Compound & Case & Functional & Remark & Result \\
\hline
the gas-phase dissociative ionization e⁻ + P(OH)3 → P(OH)2 + OH⁺ + 2 e⁻ & - & r2SCAN-D4//ωB97X-D3(BJ) & not checked against measurements & thermodynamic threshold energy at 0 K 17.31 eV \\
gaseous RuCl2Br & name: bromodichlororuthenium & ωB97M-V//ωB97X-D3(BJ) & - & ground-state spin multiplicity (2S + 1) 4 \\
extra Mo atom in amorphous SiO$_2$ with one OH group per six Si & q = +3, average of the lowest-energy sites of the cells & r²SCAN & this method missed its lab check; the glass is a bond-switching model & d$_{NN}$ of Mo 2.09 Å \\
bare W(110) & reaction Hf(NEtMe)4 → C12H31HfN4* + H* (by C-H scission; Hf(NEtMe)4 = tetrakis(ethylmethylamido)hafnium) at a full inhibitor layer of acetic acid (bound by AcOH → C2H3O2* + ½ H2; 7.4 per nm²), 1.48 nm² cell & optB88-vdW//r2SCAN+rVV10 & not checked against measurements; from a constrained structure, not a true saddle; the inhibitors move aside, over an unknown barrier & transition-state energy relative to the separated reactants 3.12 eV; activation barrier from the adsorbed state 4.02 eV; change in transition-state energy due to the inhibitor (inhibited − uninhibited, most favorable site on each) 5.85 eV \\
GaN:Se (P6_3mc, N_Se = 6.1×10²⁰ cm⁻³, substitutional on 1.39% of the N sublattice) & neutral dopants on a regular lattice, r2SCAN cell of the dopant-free crystal, SOC off & LAK on r2SCAN geometries & not checked against measurements & height of the Fermi level above the conduction band bottom 0.921 eV \\
the gas-phase ligand exchange HfF4 + SiH2Cl2 → HfHF3 + SiHCl2F & - & transition-state theory with Eckart tunneling on PBE0-D3(BJ)//ωB97X-D3(BJ) & not checked against measurements & log10 of the high-pressure-limit rate constant (cm³ molecule⁻¹ s⁻¹) at 100 °C -24.6; log10 of the high-pressure-limit rate constant (cm³ molecule⁻¹ s⁻¹) at 200 °C -22.5; log10 of the high-pressure-limit rate constant (cm³ molecule⁻¹ s⁻¹) at 300 °C -21.2; log10 of the high-pressure-limit rate constant (cm³ molecule⁻¹ s⁻¹) at 400 °C -20.2 \\
S substituting for Si at the coincidence interface of tetragonal MoSi2(110) with Ta-terminated WC-type TaN(0001) & most stable site, one solute atom per 0.71 nm², matched at 4:9 surface cells, rotated by 0.1°, TaN strained by 2.8% and 2.5% & r²SCAN & an idealized interface, with no sites tried inside the TaN & r$_{min}$(S–Ta) measured from the solute 2.44 Å; r$_{min}$(S–Mo) measured from the solute 2.45 Å; r$_{min}$(S–Si) measured from the solute 2.58 Å; q$_{Bader}$ of the S solute -1.08 e; Voronoi cell volume of the S solute 13.6 Å3 \\
the gas-phase dissociation TaO(NH2)2⁻ → TaO(NH2) + NH2⁻ & - & ωB97M-V//ωB97X-D3(BJ) & not checked against measurements; spin-contaminated & 0 K dissociation energy 4.71 eV \\
rutile TiO2 with 1 Ge for Ti in 8 formula units & (110) film clamped to the lattice of SnO2, space group P1, the ideal rutile cell's axes a ≤ b & LDA & not checked against measurements; for one orientation of the dopants; undoped rutile TiO2 comes out much too soft; includes local shifts around the defects & mean Ti polar displacement along the a axis 0.031 Å; average Ti polar off-centering along b 0.043 Å; c component of the average Ti polar displacement 0.158 Å \\
gas-phase reaction Sn(NEtMe)4 + H2O → Sn(NEtMe)3(OH) + HNEtMe & - & transition-state theory on r2SCAN-D4//PBE0-D3(BJ) & not checked against measurements; the reactants first form a complex; the barrier from the reactants' complex may be much higher & log10(k$_{obs}$/s⁻¹) under pseudo-first-order conditions, 100 Pa co-reactant, 200 °C 2.9; log10(k$_{obs}$/s⁻¹) under pseudo-first-order conditions, 100 Pa co-reactant, 300 °C 2.7; log10(k$_{obs}$/s⁻¹) under pseudo-first-order conditions, 100 Pa co-reactant, 400 °C 2.5 \\
polar o-ZrO$_2$ with 6.25% of the cations replaced by Ti & (001) film with ε$_{xx}$ = ε$_{yy}$ = -2% in the film plane, one Zr$_{30}$Ti$_2$O$_{64}$ SQS supercell, homogeneous reversal via space group Pbcm, O atoms traversing the cation planes & r2SCAN+rVV10 & - & mean anion displacement between the two polarization states, relative to the cations 0.672 Å; average effective charge carried by an anion during switching -1.96 e \\
C adatoms on the Si-terminated (011) surface of MnP-type RhSi (axes b < a < c) & A = 1.58 nm² & rev-vdW-DF2 & the surface itself rearranges & φ (coverage 10.1 nm⁻²) 4.92 eV; average net Bader charge on each adsorbate at 10.1 nm^-2 -1.63 e \\